According to r2SCAN ΔSCF on r2SCAN+rVV10 geometries, a surface Zn atom (bonded to 3 O, and to Cl of the adsorbate; 0.8 Å below the adsorbate-free surface's top heavy atom; one of 2 alike) beside reacted Cl2 (split into Cl (on Zn) and Cl (on O and Zn)) on bare a-InGaZnO4 (adsorbate coverage of 0.86 per nm²) (remark: its lab check passed, but had no case like this; one small patch, and a learned potential made the glass; other products may be lower) has a Zn 2p3/2 BE shift from the substrate signal of 0.84 eV, a Zn 2p3/2 core-level shift excluding final-state screening, relative to the same line of the substrate of 0.64 eV and a final-state term of ΔE_B(Zn 2p3/2) relative to the substrate peak of 0.20 eV. According to r2SCAN ΔSCF on r2SCAN+rVV10 geometries, a surface Zn atom (bonded to 3 O and F; 1.3 Å below the surface's top heavy atom; one of 6 alike) of fluorinated wurtzite ZnO(0001), with 5.6 bridging F per nm² (remark: its lab check passed, but had no case like this; the slab has an unscreened polarization field; the slab's own field lowers the top's lines by roughly 0.2 eV against the substrate's) has a Zn 2p3/2 BE shift from the substrate signal of 0.32 eV and a Zn 2p3/2 core-level shift excluding final-state screening, relative to the same line of the substrate of 0.02 eV.